| Crystal | Case | Method | Remark | Result |
|---|---|---|---|---|
| α-cristobalite SiO2(101) with 4.9 Si-H per nm² | etch step (*O)3SiH + HF(g) + NH3(g) → (*O)2SiHF + *OH + NH3(g) (HF breaking the Si-O back bond, with NH3 as the proton's relay), 1.63 nm² supercell | r2SCAN+rVV10 | this method missed its lab check on barriers; a higher saddle may lie on the way; the saddle covers only a later part of the step; the saddle covers only part of the step | reverse barrier (from the adsorbed products) 0.09 eV |
| regular network O atom close to the interface in model 2 of amorphous SiO₂ on amorphous InGaZnO₄ | 6.4 Å into the amorphous InGaZnO4 from interface 2, total charge +1, reaction: O-H → H on another O, sought towards the channel's middle | HSE06 | one path at one site in one model; may include a change elsewhere in the stack; the products have a lower arrangement; not checked against measurements | reverse barrier 0.59 eV; reaction energy (final less initial state) -0.46 eV |
| pristine tetragonal SrTiO₃(001) with TiO₂ termination | etch step NF3(g) → F (on 1 Ti) + NF2 (on 1 Ti), where the NF2 is held only through its F, with no bond from its N to the surface (NF3 breaking its N-F bond), surface unit cell of 1.21 nm² | RPBE//r2SCAN+rVV10 | not checked against measurements; a far lower form of the product probably exists; its electronic state is in doubt | reverse barrier 1.13 eV |
| a Si dangling bond (backed by three C) near the interface of SiO2 on the polar faces of 4H-SiC | 0.8 Å into the 4H-SiC from interface 1, the Si face, (0001), of 4H-SiC against SiO2, total charge +1, reaction: Si-H → bare Si + H in a nearby bond | HSE06 | one path at one site in one model; a route with other bond changes is lower; an end point may not be fully relaxed; this method missed its lab check | reverse barrier 0.05 eV |
| an O vacancy near the interface of amorphous HfO2 on amorphous InGaZn4O7 | 0.6 Å into the amorphous InGaZn4O7 from interface 1, total charge +2, reaction: H in the O vacancy + H on a nearby anion → the vacancy + H2 | HISS | one path at one site in one model; the products have a lower arrangement; not checked against measurements | reverse barrier 0.09 eV; reaction energy (final less initial state) 0.75 eV |
| an O vacancy near the interface of amorphous HfO2 on amorphous Al2O3 | 1.9 Å into the amorphous HfO2 from interface 1, total charge +2, reaction: H in the O vacancy + H on a nearby anion → the vacancy + H2 | r2SCAN | one path at one site in one model; not checked against measurements | reverse barrier 2.42 eV |
| threefold-coordinated Si atom with one dangling bond and three Si neighbours, near the interface between SiO₂ and Si(001) | 0.7 Å into the Si from interface 2, total charge +1, reaction: Si-H + H in a bond of the channel → bare Si + H2 | HSE06 | one path at one site in one model; an end point may not be fully relaxed; this method missed its lab check | reverse barrier 0.32 eV |
| Ga DB backed by three N atoms near the interface of Si₃N₄ with the polar faces of Al₀.₂₅Ga₀.₇₅N | 0.6 Å into the Al0.25Ga0.75N from interface 1, the metal face, (0001), of Al0.25Ga0.75N against Si3N4, total charge 0, reaction: Ga• + H2 → Ga-H + H | r2SCAN | one path at one site in one model; the released atom ends up bonded, not free; an end point may not be fully relaxed; more than one step, with one saddle converged; not checked against measurements | reverse barrier 0.05 eV |
| otherwise clean Si (001)-2×1 surface with +3.0% in-plane lattice strain | reaction BH2* → BH* + H* (decomposition of an adsorbed fragment; the group's H moves to a surface Si atom that is three or more bonds from its site, and its B atom bonds to a surface Si atom that is two bonds from its site) at the two atoms of one dimer (Si-BH2 and Si-H), surface cell area 2.51 nm² | rev-vdW-DF2//r2SCAN+rVV10 | r2SCAN+rVV10 missed its lab check on barriers; a bare dimer is flat rather than buckled in some state; a spin crossing wasn't calculated; its electronic state is in doubt; on this stretched face a flat dimer may be lower; the surface rearranged as it relaxed | reverse barrier 2.36 eV |
| missing O atom near the interface of amorphous Al₂O₃ with amorphous InGa₃Zn₂O₈ | 2.3 Å into the amorphous InGa3Zn2O8 from interface 2, total charge +1, reaction: H in the O vacancy → the vacancy + H on a nearby anion | HISS | one path at one site in one model; the products have a lower arrangement; not checked against measurements | reverse barrier 0.86 eV; reaction energy (final less initial state) 0.72 eV |
| Ru(0001), with a quarter layer of O in hcp hollows (2×2) | etch step *Ru + *OH + HBr(g) → *Ru-Br + H2O(g) (HBr turning OH into H2O; once the site has reacted with 1 HBr), 1.01 nm² cell | rev-vdW-DF2//r2SCAN+rVV10 | not checked against measurements; a barrierless path may exist; a higher saddle may lie on the way; a lower path may exist; the reference surface relaxed to a lower form; the saddle covers only a later part of the step; the saddle covers only part of the step; the saddle may be that of another motion | reverse barrier (from the adsorbed products) 0.23 eV |
| Si(001)/Si₂N₂O interface | Si dangling bond (backed by three Si, a centre of the Pb family) near the interface, 0.8 Å into the Si from interface 1, total charge 0, reaction: Si• + H2 → Si-H + H | r2SCAN | one path at one site in one model; the released atom ends up bonded, not free; an end point may not be fully relaxed; more than one step, with one saddle converged; the products have a lower arrangement; the same calculation in HSE06 missed its lab check | reverse barrier 0.71 eV |
| trivalent Si center back-bonded to two N atoms and one O atom near the Si(001)/Si₄O₅N₂ interface | 4.1 Å into the amorphous Si4O5N2 from interface 1, total charge 0, reaction: Si• + NH3 → Si-NH2 + H | LC-ωPBE | one path at one site in one model; the bonds that change differ from those named; not checked against measurements | reverse barrier 0.26 eV |
| 2×1-reconstructed clean Si(001) | reaction GeH4(g) → GeH3* + H* (dissociative adsorption; GeH3 goes to the Si atom and H to the As atom) at the two atoms of one dimer (bare Si and bare As), surface cell area 2.36 nm² | r2SCAN+rVV10 | this method missed its lab check on barriers; a lower path may exist; other bonds change too; the product isn't quite the equation's | reverse barrier 0.58 eV |
| O3≡Si• dangling bond near the SiO₂/Si₀.₅Ge₀.₅(001) interface, with the Si₀.₅Ge₀.₅ pseudomorphically strained to Si | 3.6 Å into the amorphous SiO2 from interface 2, total charge 0, reaction: Si• + H2O → Si-OH + H | HISS | one path at one site in one model; an end point may not be fully relaxed; more than one step, with one saddle converged; the path dips below its end; not checked against measurements | reverse barrier 1.00 eV |
| O vacancy near the SiO₂/Si₀.₇₅Ge₀.₂₅(001) interface, Si₀.₇₅Ge₀.₂₅ coherently strained to Si | 2.0 Å into the amorphous SiO2 from interface 1, total charge 0, reaction: Si-Si + H2 → Si-H + H-Si | RPBE | one path at one site in one model; may include a change elsewhere in the stack; not checked against measurements | reverse barrier 2.14 eV |
| Mo(110) with a terrace F density of 0.9 per nm² | etch step *MoOF2 + *F → MoOF3(g) (the Mo is an adatom, and takes F from the terrace), surface unit cell of 1.12 nm² | r2SCAN+rVV10 | not checked against measurements; a structure isn't fully relaxed | reverse barrier (from the adsorbed products) 0.13 eV |
| GaN(0001), with three Cl for every four top Ga atoms | etch step *GaCl2 + *N + HF(g) + HF(g) → *GaCl2-F + *N-H + HF(g) (HF splitting its H-F bond over GaCl2 and N, with a second HF as the proton's relay), surface unit cell of 1.05 nm² | r2SCAN+rVV10 | not checked against measurements; a higher saddle may lie on the way; other bonds change too; the polar slab has an unscreened field; the product isn't quite the equation's; the saddle covers only a later part of the step; the saddle covers only part of the step | reverse barrier (from an intermediate) 0.78 eV |
| AlN(0001)-(2×2):H with N adatoms | reaction SiH4(g) + H* → SiH3* + H2(g) (exchange with a surface group; the molecule's H atom bonds to the surface group's H atom, and the rest of the molecule stays on the surface) at a surface N adatom, surface cell area 1.00 nm² | rev-vdW-DF2//r2SCAN+rVV10 | not checked against measurements; the product isn't quite the equation's | reverse barrier (from the adsorbed products) 0.20 eV |
| regular Ga-O bond near the a-Al₂O₃/a-In₃GaZn₂O₈ interface | 0.4 Å into the amorphous Al2O3 from interface 1, total charge 0, reaction: Ga-O + HF → Ga-F + H-O | RPBE | one path at one site in one model; the end is hardly a minimum; no saddle lies above both ends; not checked against measurements | reverse barrier 0.00 eV |
| β-Si3N4(0001) with 6.0 NH2 and 6.0 NH per nm² | etch step (*N)2(*NH)Si(NH2) + HBr(g) → (*N)2(*NH)SiBr + NH3(g) (HBr replacing NH2), 1.50 nm² cell | r2SCAN+rVV10 | this method missed its lab check on barriers; a higher saddle may lie on the way; the saddle covers only a later part of the step; the saddle covers only part of the step | reverse barrier (from the adsorbed products) 1.41 eV |
| near-interface trivalent silicon (two Si back bonds, one O back bond), HfSiO₄ on Si(001) | 0.6 Å into the Si from interface 2, the lower (001) face of Si against HfSiO4, total charge +1, reaction: Si-H + H on an anion → bare Si + H2 | r2SCAN | one path at one site in one model; the same calculation in HSE06 missed its lab check | reverse barrier 0.19 eV |
| Si0.5Ge0.5(100)-(2×1), with one Cl on each dimer atom | etch step (*Si)SiCl3 + H(g) → *Si• + SiHCl3(g) (H• breaking the last Si-Si back bond; once the site has reacted with 2 Cl2), 1.22 nm² cell | HSE06-D3(BJ)//r2SCAN+rVV10 | this method missed its lab check on barriers; includes the strain of a crowded layer; one random arrangement of the alloy; other bonds change too; semilocal DFT tends to lower or remove radicals' barriers; the saddle covers only part of the step | reverse barrier (from the adsorbed products) 4.03 eV |
| a Si dangling bond (backed by one Ge, one O and one Si) near the interface of HfO2/SiO2 on Si0.75Ge0.25(001) strained to Si | 0.6 Å into the Si0.75Ge0.25 from interface 1, the upper (001) face of Si0.75Ge0.25 against SiO2, total charge 0, reaction: Si-H + H2O → Si-OH + H2 | r2SCAN+rVV10 | one path at one site in one model; the products have a lower arrangement; not checked against measurements | reverse barrier 1.50 eV; reaction energy (final less initial state) 1.83 eV |